Calculations on the potassium monophosphide(100) surface (space group P2_12_12_1, orthorhombic) (15.0 Å thin film) with HISS (remark: doubtful: the gap is so narrow that the bands may be crossed or inverted) yield a computed Eg of 0.0 eV.

Calculations on Ag3 Na1 S2 (space group Fd-3m, cubic) with evGW@r2SCAN yield a computed largest gap near EF of 1.806 eV and a computed energy gap between occupied and unoccupied states of 1.806 eV.

With DFT-PBEsol, we obtain for a (001)-oriented slab of iron(II) fluoride (approximately 10 Å thick, with Cl on the outermost F sites) a maximum local spin moment of 3.563 μ_B.

Calculations on Sc4 Se1 Te5 (space group C2, monoclinic) with SevenNet-l3i5+D3(BJ) (machine-learned potential) yield a shear modulus (VRH average) of 17.98 GPa, a Young's modulus (Voigt–Reuss–Hill average) of 48.43 GPa, a largest normal-mode wavenumber at the simulation cell's Brillouin-zone center of 267.4 cm^-1, an energy relative to the composition-weighted average of Sc2Te3 and Sc2Se3 in their R-3c forms of 4.439 meV/atom, a Poisson's ratio from the Hill-averaged bulk and shear moduli of 0.347 and a polycrystalline longitudinal elastic wave velocity vl of 3.808 km s⁻¹.

With PET-MAD-S 1.6 (machine-learned potential), we obtain for the As1 B3 N1 P1(010) surface (space group Cm, monoclinic) (8.9 Å thin film) a surface energy σ of -0.1 J/m^2.

Calculations on Ge2 Si1 Sn3 (space group I-4m2, tetragonal) with DFT-PBEsol yield a V/N of 28 Å3/atom.

Calculations on a Zn substitutional on Ga in Ag1 As1 Ga2 Se2 (space group I-4m2, tetragonal) (1 in every 10 substituted) with hybrid DFT (HSE06) (remark: doubtful: it includes the strain energy of another functional's geometry) yield a ΔE_sub of 0.8 eV.

Calculations on In2 N1 Zr4 (space group I4_1/amd, tetragonal) with DFT-PBEsol yield a minimum optical phonon frequency ω_min at the Γ point (imaginary modes negative) of 57.53 cm^-1.